Calculated properties

Formula	Symmetry	Case	Functional	Remark	Work function [eV]
RhMnSe₄	P2/m	nanosheet, number of layers: 2	r2SCAN+rVV10	-	5.68
AuAg8	I4/mmm	(110) surface, 12.2 Å film	DFT (PBEsol)	-	4.39
(112̄0)-oriented NiAgF₂ surface	R3̄m	5.8-Å-thick slab	r2SCAN meta-GGA	doubtful	4.14
Ca₃Mg₂In₂	-	film, in (001) orientation,, roughly 10 angstroms thick, using the ordered phase's crystallographic axes	DFT-LDA	-	1.82
Hf2CuGe	-	(010) film, about 8 Å thick (on the ordered crystal's own axes), with Au for the outermost Cu	r2SCAN meta-GGA	-	4.23
ZrNi5B2	Immm	(010) surface, 15.2 Å film	HISS	-	4.11
(112̄0)-oriented ScAuSi surface	P6̄m2	4.2-Å-thick slab	DFT-LDA	-	4.57
HfGe2	Cmcm	(100) surface, 5.7 Å film	DFT (PBEsol)	doubtful: the cell's symmetry or starting geometry may have kept it from a lower structure	4.51
Au5Ag4Al	P4/mmm	(110) surface, 4.2 Å film	DFT (PBEsol)	-	4.80
PdAl₂	-	film, in (110) orientation,, thickness ≈ 15 Å	rMGGAC	-	4.44
(001)-oriented MgScGa surface	Pnma	8.3-Å-thick slab	r2SCAN meta-GGA	-	3.99
TiRu₂Ni₃Al₄	-	film, in (110) orientation,, ~8 Å thick, outermost Al replaced by Ag	DFT (PBEsol)	-	4.79
(110)-oriented RhCoAl₂ surface	Fm3̄m	8.2-Å-thick slab	DFT (PBEsol)	-	4.94
Sc₄FeGa	-	film, in (010) orientation,, approximately 12 Å thick, indexed in the ordered unit cell, with Mg on the outermost Sc sites	r2SCAN meta-GGA	-	3.62
YZnSn2	-	(100) film, about 9 Å thick	r2SCAN meta-GGA	-	3.90
(112̄0)-oriented Ti₄Ru surface	R3̄m	4.4-Å-thick slab	r2SCAN+SOC	-	4.21
BaZn2AlSn	I4mm	(100) surface, 11.5 Å film	DFT (PBEsol)	-	3.58
(100)-oriented CaZnPtGe₂ surface	I4̄m2	8.3-Å-thick slab	HSE06 hybrid DFT	-	3.99
In₅P₂Sb₃	-	film, in (010) orientation,, roughly 9 angstroms thick, using the ordered phase's crystallographic axes	r2SCAN meta-GGA	-	4.64
Zr2PtGe2	C2/m	(100) surface, 8.9 Å film	r2SCAN meta-GGA	-	4.07
(101̄0)-oriented BaNi₂Ge surface	P6₃/mmc	10.7-Å-thick slab	DFT (PBEsol)	-	3.14
(101̄0)-oriented Ir₂B₃ surface	P6₃/mmc	10.7-Å-thick slab	DFT-LDA	-	5.48
(001)-oriented γ-MoNi₃ surface	-	4.4-Å-thick slab	OFR2	-	4.92
(110)-oriented Mn₂Fe₃Pd₃Ni₂ surface	P4mm	3.8-Å-thick slab	HSE06 hybrid DFT	not the ground state	4.38